Calculated properties

amorphous Al2O3 with 7.2 OH/nm², reaction [C6H6N]* + Mo(cht)(CO)3 → [C6H6N]Mo(cht)(CO)2* + CO (Mo(cht)(CO)3 = tricarbonyl(cycloheptatriene)molybdenum) at a full inhibitor layer of aniline (bound by aniline + OH* → C6H6N* + H2O; 4.5 per nm²), 1.11 nm² cell | rev-vdW-DF2//r2SCAN+rVV10 (remark: not checked against measurements; from a constrained structure, not a true saddle; one patch of a glass that a learned potential made; the slab has a lower form) | ETS relative to the separated reactants: 5.45 eV | activation energy from the adsorbed state: 5.97 eV
amorphous SiO2 with 4.1 OH per nm², reaction O-[C3H9Si]* + MoO2Cl2 → O-MoO2Cl* + [C3H9Si]Cl at a full inhibitor layer of (dimethylamino)trimethylsilane (bound by SiMe3(NMe2) + H* → SiC3H9* + C2H7N; 2.8 per nm²), less one molecule per cell,, 1.45 nm² cell | r2SCAN+rVV10 (remark: not checked against measurements; one patch of a glass that a learned potential made; the slab has a lower form) | ETS relative to the separated reactants: 0.92 eV | activation energy from the adsorbed state: 1.43 eV | reaction energy from the separated reactants to the adsorbed products: -0.42 eV | ΔE, separated reactants → separated products: 0.21 eV
clean ruthenium (0001) surface, reaction [CH3O3S]* + HfCl4 → Cl* + [CH3O3S]HfCl3* at a full inhibitor layer of methanesulfonic acid (bound by MeSO3H → CH3SO3* + ½ H2; 5.7 per nm²), 1.57 nm² cell | rev-vdW-DF2//r2SCAN+rVV10 (remark: not checked against measurements; the top may be a constrained point on the way into the layer) | ETS relative to the separated reactants: -0.04 eV
amorphous HfO2 with 6.7 OH per nm², reaction O-H* + Hf(MeCp)2Me(OMe) → O-Hf(MeCp)2Me* + MeOH (Hf(MeCp)2Me(OMe) = methoxo(methyl)bis(methylcyclopentadienyl)hafnium) at a full inhibitor layer of (dimethylamino)trimethylsilane (bound by SiMe3(NMe2) + H* → SiC3H9* + C2H7N; 2.5 per nm²), less one molecule per cell,, 1.19 nm² cell | HSE06-D3(BJ)//r2SCAN+rVV10 (remark: not checked against measurements; one patch of a glass that a learned potential made) | ETS relative to the separated reactants: 0.22 eV | activation energy from the adsorbed state: 1.60 eV | ETS(inhibited) − ETS(uninhibited), each at its best site: 1.06 eV | reaction energy from the separated reactants to the adsorbed products: -0.94 eV | ΔE, separated reactants → separated products: -0.13 eV
a-Si3N4 with 4.3 NH2/nm² and 4.3 NH/nm², reaction [C5H7O2]* + MoO2Cl2 → Cl* + [C5H7O2]MoO2Cl at a full inhibitor layer of acetylacetone (enol) (bound by Hacac + NH2* → C5H7O2* + NH3; 3.4 per nm²), less one molecule per cell,, 1.16 nm² cell | r2SCAN+rVV10 (remark: not checked against measurements; its edge-sharing tetrahedra may be unusually reactive; one patch of a glass that a learned potential made; the slab has a lower form) | ETS relative to the separated reactants: 1.69 eV | activation energy from the adsorbed state: 2.71 eV | reaction energy from the separated reactants to the adsorbed products: -0.08 eV | ΔE, separated reactants → separated products: 0.04 eV
amorphous TiO2 with 4.1 OH/nm², reaction O-[C3H9Si]* + HfCl4 → O-HfCl3* + [C3H9Si]Cl at a full inhibitor layer of (dimethylamino)trimethylsilane (bound by SiMe3(NMe2) + H* → SiC3H9* + C2H7N; 3.4 per nm²), 1.46 nm² cell | ωB97M-V//r2SCAN+rVV10 (remark: not checked against measurements; one patch of a glass that a learned potential made; the top may be a constrained point on the way into the layer) | ETS relative to the separated reactants: -0.16 eV
clean tungsten (110) surface, reaction SiH3(NiPr2) → SiH2(NiPr2)* + H* (SiH3(NiPr2) = (diisopropylamino)silane) at a full inhibitor layer of aniline (bound by aniline → C6H6N* + ½ H2; 2.0 per nm²), 1.48 nm² cell | r2SCAN+rVV10 (remark: not checked against measurements) | ETS relative to the separated reactants: -3.68 eV | activation energy from the adsorbed state: 0.02 eV | reaction energy from the separated reactants to the adsorbed products: -4.05 eV
bare Cu(111), reaction [C4H4N]* + Hf(NMe2)4 → NMe2* + [C4H4N]Hf(NMe2)3* (Hf(NMe2)4 = tetrakis(dimethylamido)hafnium) at a full inhibitor layer of pyrrole (bound by pyrrole → C4H4N* + ½ H2; 4.0 per nm²), 1.48 nm² cell | r2SCAN+rVV10 (remark: not checked against measurements) | ETS relative to the separated reactants: 0.96 eV | activation energy from the adsorbed state: 1.78 eV
clean molybdenum (110) surface, reaction Mo(PhEt)2 → C16H19Mo* + H* (by C-H scission; Mo(PhEt)2 = bis(ethylbenzene)molybdenum) at a full inhibitor layer of 3-hexyne (bound by hexyne → C6H9* + ½ H2; 3.3 per nm²), 1.54 nm² cell | optB88-vdW//r2SCAN+rVV10 (remark: not checked against measurements; a structure isn't fully relaxed) | ETS relative to the separated reactants: 1.26 eV | ETS(inhibited) − ETS(uninhibited), each at its best site: 4.12 eV | reaction energy from the separated reactants to the adsorbed products: 0.38 eV
silicon (amorphous, hydrogenated, 10 at.% H, cell formula H12Si108), reaction Si-Si + H2O → Si-OH + H-Si of one molecule with one Si-Si bond, mean over 3 typical bonds | rev-vdW-DF2 on r2SCAN+rVV10 geometries (remark: barely checked against measurements; a learned potential made the glass; some cells of the glass have a lower form; probably about 0.2 eV too low, to judge by coupled cluster on molecules; many such bonds gave no path; at some sites a higher saddle may lie on the way) | ΔE‡ (relative to the separated gas molecule and glass): 2.07 eV
bare (100) face of TiN, reaction Ru(PhEt)(Et-chd) → Ru(PhEt)* + Et-chd* (Ru(PhEt)(Et-chd) = (1-ethyl-1,4-cyclohexadiene)(ethylbenzene)ruthenium) at a full inhibitor layer of aniline (bound by aniline → C6H6N* + ½ H2; 4.5 per nm²), less one molecule per cell,, 1.78 nm² cell | r2SCAN+rVV10 (remark: not checked against measurements; a higher saddle may lie on the way; from a constrained structure, not a true saddle) | ETS relative to the separated reactants: 1.71 eV | ETS(inhibited) − ETS(uninhibited), each at its best site: 1.60 eV
amorphous hydrogenated silicon nitride (SiN:H) with 20 atomic percent hydrogen (simulation cell Si44N62H26), reaction Si-N + H2 → Si-H + H-N of one molecule with one Si-N bond, at one 1.71 Å bond picked as typical, with the attacked Si bonded to 4 N, and the leaving N to 3 Si at angles of 111° and 131° to the bond | PBE0-D3(BJ) on r2SCAN+rVV10 geometries (remark: barely checked against measurements; the glass is a bond-switching model; other bonds change too; probably about 0.2 eV too low, to judge by coupled cluster on molecules; the highest of 2 saddles; the attacked bond doesn't fully break) | ΔE‡ (relative to the separated gas molecule and glass): 2.27 eV | energy barrier relative to the most stable pre-reaction complex at the bond: 1.97 eV